SevenNet-l3i5 (machine-learned potential) run on Cu2ZrF8 (copper zirconium fluoride) (I422) finished: formation energy per atom = -2.51 eV/atom
MACE-MPA-0 (machine-learned potential) run on Ag2GeMgS4 (Pmn2_1) finished: formation energy per atom = -0.54 eV/atom
HSE06+D3(BJ) run on Hf2ZrSnS8 (hafnium zirconium tin sulfide) (C2/m) (remark: doubtful: it includes the strain energy of another functional's geometry) finished: formation energy per atom = -1.53 eV/atom
PET-MAD-S 1.6 (machine-learned potential) run on MgHg2ZnS4 (magnesium mercury zinc sulfide) (P3m1) finished: formation energy per atom = -0.76 eV/atom
DFT-PBEsol run on gallium arsenide (GaAs) (P4_2/mnm) finished: formation energy per atom = -0.23 eV/atom; vs experimental value: GaAs (F-43m): formation enthalpy = -17 kcal/mol (298 K)
LAK run on KAg3ZrSe4 (potassium silver zirconium selenide) (P-43m) finished: formation energy per atom = -0.89 eV/atom
rVV10 run on HfZrGe (hafnium zirconium germanide) (P-62m) (remark: doubtful: it includes the strain energy of another functional's geometry) finished: formation energy per atom = -0.55 eV/atom
WC run on intermetallic TiNiZnIn (F-43m) finished: formation energy per atom = -0.21 eV/atom